Calculated properties

Calculations on SnSrRu₂O₆ (space group Imm2) with SevenNet-0 (machine-learned potential) yield a formation energy from the elements of -1.42 eV atom⁻¹.
Calculations on ordered ReS₁.₅Se₀.₅ (space group P3m1) with PBE+D3(BJ) yield a formation energy from the elements of -0.31 eV atom⁻¹.
With PET-OMat-S (machine-learned potential), we obtain for CaSi₆ (space group Cmcm) a formation energy from the elements of -0.05 eV atom⁻¹.
Calculations on ordered SrZr₀.₅Ti₀.₅O₃ (space group P4mm) with LDA (remark: doubtful: it includes the strain energy of another functional's geometry) yield a formation energy from the elements of -3.72 eV atom⁻¹.
With PBEsol, we obtain for GaAlO3 (space group R3m) (remark: doubtful: it includes the strain energy of another functional's geometry) a formation energy from the elements of -2.46 eV atom⁻¹.
Calculations on Mg4PdO6 (space group R-3c) with r2SCAN yield a formation energy from the elements of -2.11 eV atom⁻¹.
With PET-OMat-S (machine-learned potential), we obtain for Co₃Sn₃Si (space group Cm) a formation energy from the elements of -0.11 eV atom⁻¹.
Calculations on ordered Sc₀.₈₇₅Al₀.₁₂₅N (space group Cmmm) with PET-OMAD-S (machine-learned potential) yield a formation energy from the elements of -1.97 eV atom⁻¹.
With PBEsol, we obtain for Hf4CN3 (space group Pm-3m) (remark: doubtful: it includes the strain energy of another functional's geometry) a formation energy from the elements of -1.84 eV atom⁻¹.
With LDA, we obtain for RuNbO4 (space group Cmmm) (remark: doubtful: it includes the strain energy of another functional's geometry) a formation energy from the elements of -2.18 eV atom⁻¹.
With PET-OMat-S (machine-learned potential), we obtain for Ag₃Bi₂AsS₆ (space group P3̄m1) a formation energy from the elements of -0.14 eV atom⁻¹.
Calculations on Na2FeO4 (space group Cmcm) (spins ferromagnetic) with r2SCAN yield a formation energy from the elements of -1.47 eV atom⁻¹. Measurements on Na2FeO4 (phase not stated) find a formation enthalpy of -251 kcal/mol.